DFT results

Si$_{0.969}$C$_{0.031}$ (space group No. 227), statistically disordered mixed crystal by r²SCAN → formation energy per atom 0.04 eV/atom
Ta$_{2}$CTeS (space group No. 156) by r2SCAN+rVV10 → formation energy per atom -0.83 eV/atom
Ga$_{8}$As$_{7}$P (space group No. 216) by r²SCAN → formation energy per atom -0.46 eV/atom
Gd$_{0.25}$Y$_{0.75}$VO$_{3}$ (space group No. 62), statistically disordered mixed crystal by r2SCAN+U → formation energy per atom -3.27 eV/atom